DFT results

monoclinic FrH4I3 (C2/m) | HSE | calculated minimum direct energy gap: 2.62 eV | calculated band gap with SOC: 2.29 eV | calculated smallest direct gap including spin–orbit coupling (SOC): 2.35 eV
K5InO4 (Pmmn) | r²SCAN | shortest In–O distance: 2.09 angstrom | shortest K–O distance: 2.65 angstrom